Q: What does SCAN give for indium aluminum gallium nitride (InAlGaN3) in Cm, #8?
A: The mixing energy relative to InGa2N3 and InAl2N3 in the Cm structure is -2.392 meV/atom.